Calculated properties

a-InZnO (In:Zn = 1:1), H atom (neighbours Zn at 1.74 Å (which has 4 O), Zn at 1.78 Å (3 O); nearest O at 2.52 and 2.89 Å) at an O vacancy with one H 2.3 Å away (charge -1; as H on metal; the missing O was bonded to 1 In and 3 Zn; the metals nearest to the vacant site are In at 1.9 Å, Zn at 2.0 Å, Zn at 2.2 Å, Zn at 2.2 Å and In at 3.0 Å) by HSE06 on r2SCAN geometries (remark: such values missed their lab check, which had only other elements; a learned potential made the glass; it may ionize in a larger cell; metals trap two of the electrons, and in HSE06 such forms are almost never as stable as charge +1; the sign means little, as η is near 1) => nuclear quadrupole coupling constant C_Q of ²H -0.034 MHz, η (EFG) 0.91
amorphous In-Ga-Zn oxide (In:Ga:Zn = 2:3:1), H atom (neighbours Ga at 1.58 Å (which has 3 O), Ga at 2.10 Å (4 O); nearest O at 2.48 and 2.59 Å) at an O vacancy holding one H (charge +1; as H on metal; the missing O was bonded to 2 Ga and 1 Zn; nearest metals Ga at 1.7 Å, Zn at 2.2 Å, Ga at 2.2 Å, Zn at 2.8 Å and Ga at 3.2 Å) by LAK on r2SCAN geometries (remark: such values missed their lab check, which had only other elements; a learned potential made the glass; includes a lasting rearrangement of the glass) => nuclear quadrupole coupling constant C_Q of ²H 0.085 MHz, η (EFG) 0.10
a-InZnO (In:Zn = 5:1), H atom (neighbours In at 1.86 Å (which has 5 O), In at 2.03 Å (5 O); nearest O at 2.44 and 2.53 Å) at interstitial H (charge -1; as H on metal; nearest metals In at 1.9 Å, In at 2.0 Å, Zn at 2.7 Å, In at 2.9 Å and In at 3.5 Å) by r2SCAN (remark: such values missed their lab check, which had only other elements; a learned potential made the glass; usually not the lowest form at this charge; includes a lasting rearrangement of the glass) => nuclear quadrupole coupling constant C_Q of ²H 0.059 MHz, η (EFG) 0.13
a-GaZnO (Ga:Zn = 1:2), H atom (of a hydroxyl; nearest O at 1.037 and 1.50 Å; its O has Ga at 1.88 Å (which has 4 O), Zn at 1.98 Å (4 O)) at interstitial H (charge +1; as a hydroxyl; nearest metals Ga at 2.3 Å, Zn at 2.4 Å, Ga at 2.4 Å, Ga at 2.6 Å and Zn at 2.7 Å) by LAK on r2SCAN geometries (remark: such values missed their lab check, which had only other elements; a learned potential made the glass) => nuclear quadrupole coupling constant C_Q of ²H 0.117 MHz, η (EFG) 0.18
a-GaZnO (Ga:Zn = 5:1), H atom (of a hydroxyl; nearest O at 1.009 and 1.55 Å; its O has Ga at 2.03 Å (which has 5 O), Zn at 2.09 Å (5 O), Ga at 2.10 Å (4 O)) at interstitial H (charge -1; as a hydroxyl; nearest metals Ga at 2.3 Å, Ga at 2.4 Å, Ga at 2.4 Å, Zn at 2.7 Å and Ga at 3.1 Å) by LAK on r2SCAN geometries (remark: such values missed their lab check, which had only other elements; a learned potential made the glass; metals trap two of the electrons; includes a lasting rearrangement of the glass) => nuclear quadrupole coupling constant C_Q of ²H 0.168 MHz, η (EFG) 0.15
amorphous In-Ga-Zn oxide (In:Ga:Zn = 1:4:1), H atom (neighbours Zn at 1.72 Å (which has 4 O), Ga at 1.82 Å (4 O); nearest O at 2.52 and 2.63 Å) at an O vacancy holding one H (charge -1; as H on metal; the missing O was bonded to 1 In, 1 Ga and 1 Zn; nearest metals Zn at 2.2 Å, Ga at 2.2 Å, In at 2.5 Å, Ga at 2.8 Å and Zn at 3.1 Å) by HSE06 on r2SCAN geometries (remark: such values missed their lab check, which had only other elements; a learned potential made the glass; it may ionize in a larger cell; metals trap two of the electrons, and in HSE06 such forms are almost never as stable as charge +1) => nuclear quadrupole coupling constant C_Q of ²H 0.065 MHz, η (EFG) 0.08
amorphous In-Ga-Zn oxide (In:Ga:Zn = 3:1:1), H atom (of a hydroxyl; nearest O at 0.987 and 1.75 Å; its O has Zn at 2.09 Å (which has 4 O), In at 2.19 Å (6 O), In at 2.36 Å (6 O)) at interstitial H (charge -1; as a hydroxyl; nearest metals Zn at 2.5 Å, Ga at 2.7 Å, In at 2.7 Å, Zn at 2.7 Å and In at 2.9 Å) by LAK on r2SCAN geometries (remark: such values missed their lab check, which had only other elements; a learned potential made the glass; it may ionize in a larger cell; metals trap two of the electrons, and in HSE06 such forms are almost never as stable as charge +1) => nuclear quadrupole coupling constant C_Q of ²H 0.227 MHz, η (EFG) 0.07
a-InZnO (In:Zn = 2:1), H atom (neighbours In at 1.74 Å (which has 4 O); nearest O at 2.68 and 2.69 Å) at an O vacancy with one H 3.7 Å away (charge -1; as H on metal; the missing O was bonded to 1 In and 2 Zn; the metals nearest to the vacant site are Zn at 1.7 Å, In at 1.8 Å, Zn at 1.8 Å, Zn at 3.0 Å and In at 3.4 Å) by HSE06 on r2SCAN geometries (remark: such values missed their lab check, which had only other elements; a learned potential made the glass; it may ionize in a larger cell; metals trap two of the electrons, and in HSE06 such forms are almost never as stable as charge +1) => nuclear quadrupole coupling constant C_Q of ²H 0.061 MHz, η (EFG) 0.14
amorphous Ga₂O₃ (a-Ga₂O₃), H atom (of a hydroxyl; nearest O at 0.976 and 1.94 Å; its O has Ga at 1.88 Å (which has 4 O), Ga at 1.94 Å (5 O)) at interstitial H (charge +1; as a hydroxyl; nearest metals Ga at 2.5 Å, Ga at 2.5 Å, Ga at 2.8 Å, Ga at 2.9 Å and Ga at 3.2 Å) by r2SCAN (remark: such values missed their lab check, which had only other elements; a learned potential made the glass; includes a lasting rearrangement of the glass) => nuclear quadrupole coupling constant C_Q of ²H 0.261 MHz, η (EFG) 0.04
a-GaZnO (Ga:Zn = 1:5), H atom (neighbours Zn at 1.63 Å (which has 3 O), Zn at 1.65 Å (3 O); nearest O at 2.75 and 2.83 Å) at an O vacancy holding one H (charge -1; as H on metal; the missing O was bonded to 4 Zn; nearest metals Zn at 1.9 Å, Zn at 2.0 Å, Zn at 2.1 Å, Zn at 2.2 Å and Zn at 3.4 Å) by LAK on r2SCAN geometries (remark: such values missed their lab check, which had only other elements; a learned potential made the glass; it may ionize in a larger cell; metals trap two of the electrons, and in HSE06 such forms are almost never as stable as charge +1) => nuclear quadrupole coupling constant C_Q of ²H 0.083 MHz, η (EFG) 0.25
a-InGaO (In:Ga = 1:1), H atom (neighbours In at 1.83 Å (which has 4 O), In at 2.01 Å (5 O); nearest O at 2.33 and 2.46 Å) at an O vacancy holding one H (charge -1; as H on metal; the missing O was bonded to 3 In and 1 Ga; nearest metals Ga at 1.7 Å, In at 2.0 Å, In at 2.4 Å, In at 2.7 Å and In at 2.9 Å) by HSE06 on r2SCAN geometries (remark: such values missed their lab check, which had only other elements; a learned potential made the glass; the structure isn't a minimum in HSE06; it may ionize in a larger cell; metals trap two of the electrons, and in HSE06 such forms are almost never as stable as charge +1) => nuclear quadrupole coupling constant C_Q of ²H 0.047 MHz, η (EFG) 0.53
a-InGaO (In:Ga = 2:1), H atom (neighbours Ga at 1.73 Å (which has 4 O), In at 1.82 Å (4 O); nearest O at 2.34 and 2.49 Å) at an O vacancy with one H 4.3 Å away (charge -1; as H on metal; the missing O was bonded to 2 In and 1 Ga; the metals nearest to the vacant site are In at 1.8 Å, In at 2.0 Å, In at 2.2 Å, In at 2.3 Å and In at 3.8 Å) by HSE06 on r2SCAN geometries (remark: such values missed their lab check, which had only other elements; a learned potential made the glass; it may ionize in a larger cell; metals trap two of the electrons, and in HSE06 such forms are almost never as stable as charge +1) => nuclear quadrupole coupling constant C_Q of ²H 0.098 MHz, η (EFG) 0.07